Calculated properties

* Si2ON2 in Cmc2_1, #36, Ni_Si: DD-RSH-CAM closest nickel–oxygen distance, charge state -1 1.77 angstrom, off-center displacement of Ni (charge state -1) 0.08 angstrom, closest nickel–oxygen distance, charge state -2 1.87 angstrom, off-center displacement of Ni (charge state -2) 0.19 angstrom
* Pb2ZrTiO6 in R3m, #160, Ni_i: hybrid DFT (HSE06) closest nickel–oxygen distance, charge state +4 1.85 angstrom, closest nickel–oxygen distance, charge state +3 1.86 angstrom, closest nickel–oxygen distance, charge state +2 1.99 angstrom, closest nickel–oxygen distance, charge state +1 2.05 angstrom, closest nickel–oxygen distance, charge state 0 1.90 angstrom